Crystal; Symmetry; Theory; Mean atomic volume [Å3/atom]
CaYCuGa; F4̄3m, no. 216; r²SCAN+rVV10; 22.1
Ag₂Rh₃Zn; P4/mmm, no. 123; r²SCAN; 14.9
Hf₂TaNbSiGe; C2/c, no. 15; PET-OMat-S (machine-learned potential); 18.2
TeAsI; P6₃mc, no. 186; MACE-MPA-0+D3(BJ) (machine-learned potential); 31.4